First-principles data

When ordered InCl₀.₇₅Br₀.₂₅ (space group P4/mmm) (under 1.5 GPa) is calculated with PBEsol, the orientationally averaged effective hole mass (harmonic average) is 0.137 m_0.